DFT results

With HSE06 on r2SCAN+rVV10 geometries, we obtain for m-ZrO2 (space group P21/c) with substitutional Y at 6.25% and Ga at 6.25% of cation sites plus charge-compensating vacancies at 3.12% of O sites (stress-free, one quasi-random Zr28Y2Ga2O62 cell) (remark: not checked against measurements) a HOMO offset relative to the polar orthorhombic Pca2_1 phase, with levels aligned at the anions of -0.02 eV and an E_CBM − E_CBM(polar Pca21 phase), aligned at the anions of 0.09 eV.

Calculations on nonpolar orthorhombic Pbcn Hf0.5Zr0.5O2 co-doped with 6.25% La on the cation sublattice and 3.12% F on the anion sublattice (stress-free, one quasi-random Hf15Zr15La2O62F2 cell) with HSE06 on r2SCAN+rVV10 geometries (remark: not checked against measurements) yield a HOMO offset relative to the polar orthorhombic Pca2_1 phase, with levels aligned at the anions of -0.28 eV and an E_CBM − E_CBM(polar Pca21 phase), aligned at the anions of 0.22 eV.

With HSE06 on r2SCAN+rVV10 geometries, we obtain for t-Hf0.5Zr0.5O2:Zn (P42/nmc) with 6.25% Zn on the cation sublattice and 3.12% charge-compensating V_O on the O sublattice (stress-free, one quasi-random Hf15Zr15Zn2O62 cell) (remark: not checked against measurements) a HOMO offset relative to the polar orthorhombic Pca2_1 phase, with levels aligned at the anions of -0.09 eV and an E_CBM − E_CBM(polar Pca21 phase), aligned at the anions of 0.35 eV.

Calculations on the tetragonal P42/nmc phase of HfO2 with Gd (6.25% of cation sites) and Ti (3.12% of cation sites), charge-balanced by vacancies on 1.56% of the O sublattice (stress-free, one quasi-random Hf29Gd2TiO63 cell) with HSE06 on r2SCAN+rVV10 geometries (remark: not checked against measurements; 4f levels left out) yield a HOMO offset relative to the polar orthorhombic Pca2_1 phase, with levels aligned at the anions of -0.11 eV and an E_CBM − E_CBM(polar Pca21 phase), aligned at the anions of 0.93 eV.

Calculations on cerium-doped ZrO2, antipolar orthorhombic phase (Pbca), dopant concentration 9.38% of cation sites (stress-free, one quasi-random Zr29Ce3O64 cell) with HSE06 on r2SCAN+rVV10 geometries (remark: not checked against measurements) yield a HOMO offset relative to the polar orthorhombic Pca2_1 phase, with levels aligned at the anions of -0.11 eV and an E_CBM − E_CBM(polar Pca21 phase), aligned at the anions of 0.01 eV.

With HSE06 on r2SCAN+rVV10 geometries, we obtain for m-phase HfO2 (P21/c) containing lutetium at 12.5% and niobium at 12.5% of all cations (stress-free, one quasi-random Hf24Lu4Nb4O64 cell) (remark: not checked against measurements) a HOMO offset relative to the polar orthorhombic Pca2_1 phase, with levels aligned at the anions of 0.01 eV and an E_CBM − E_CBM(polar Pca21 phase), aligned at the anions of -0.19 eV.

Calculations on antipolar orthorhombic (Pbca) Hf0.5Zr0.5O2 with Gd on 12.5% of the cation sites, Ge on 6.25% of the cation sites and compensating vacancies on 3.12% of the O sites (stress-free, one quasi-random Hf13Zr13Gd4Ge2O62 cell) with HSE06 on r2SCAN+rVV10 geometries (remark: not checked against measurements; 4f levels left out) yield a HOMO offset relative to the polar orthorhombic Pca2_1 phase, with levels aligned at the anions of -0.01 eV and an E_CBM − E_CBM(polar Pca21 phase), aligned at the anions of 0.02 eV.

Calculations on P42/nmc Hf0.5Zr0.5O2 containing 12.5 cation% V and compensating cation vacancies on 3.12% of the cation sites (stress-free, one quasi-random Zr14Hf13V4O64 cell) with HSE06 on r2SCAN+rVV10 geometries (remark: not checked against measurements; the tetragonal cell is distorted, and is tetragonal only on average) yield a HOMO offset relative to the polar orthorhombic Pca2_1 phase, with levels aligned at the anions of -0.03 eV and an E_CBM − E_CBM(polar Pca21 phase), aligned at the anions of 0.28 eV.

Calculations on aluminum-substituted tetragonal HfO2 (P42/nmc) with a cation doping level of 12.5%, a compensating vacancy concentration of 3.12% of O sites and sequential dopant filling of adjacent cation layers parallel to (010) of the ferroelectric phase (stress-free, Hf28Al4O62 cell) with HSE06 on r2SCAN+rVV10 geometries (remark: not checked against measurements) yield a HOMO offset relative to the polar orthorhombic Pca2_1 phase, with levels aligned at the anions of 0.11 eV and an E_CBM − E_CBM(polar Pca21 phase), aligned at the anions of 0.36 eV.

With HSE06 on r2SCAN+rVV10 geometries, we obtain for the tetragonal P42/nmc phase of ZrO2 with Al (6.25% of cation sites) and Ce (3.12% of cation sites), charge-balanced by vacancies on 1.56% of the O sublattice (stress-free, one quasi-random Zr29Al2CeO63 cell) (remark: not checked against measurements) a HOMO offset relative to the polar orthorhombic Pca2_1 phase, with levels aligned at the anions of -0.12 eV and an E_CBM − E_CBM(polar Pca21 phase), aligned at the anions of 0.39 eV.

With HSE06 on r2SCAN+rVV10 geometries, we obtain for monoclinic (P21/c) ZrO2 with Ga on 6.25% of the cation sites and Nb on 6.25% of the cation sites (stress-free, one quasi-random Zr28Ga2Nb2O64 cell) (remark: not checked against measurements) a HOMO offset relative to the polar orthorhombic Pca2_1 phase, with levels aligned at the anions of 0.03 eV and an E_CBM − E_CBM(polar Pca21 phase), aligned at the anions of -0.09 eV.

With HSE06 on r2SCAN+rVV10 geometries, we obtain for monoclinic (P21/c) ZrO2 with La on 6.25% of the cation sites, Si on 3.12% of the cation sites and compensating vacancies on 1.56% of the O sites (stress-free, one quasi-random Zr29La2SiO63 cell) (remark: not checked against measurements; the monoclinic phase is strongly distorted) a HOMO offset relative to the polar orthorhombic Pca2_1 phase, with levels aligned at the anions of -0.08 eV and an E_CBM − E_CBM(polar Pca21 phase), aligned at the anions of 0.14 eV.